First-principles data

At the DD-RSH-CAM level, Ta_B in cubic boron arsenide (remark: a charge may not be stable) shows a max. stable charge state q of 2 e and a lowest stable charge state q of -2 e.

At the DD-RSH-CAM level, B_O in m-hafnium oxide (substitutional on Wyckoff letter e (multiplicity 4), CN(Hf) = 3, CN(O) = 1, overall mean neighbour distance 2.19 Å) (remark: a further charge may be stable) shows a max. stable charge state q of 5 e and a lowest stable charge state q of -3 e.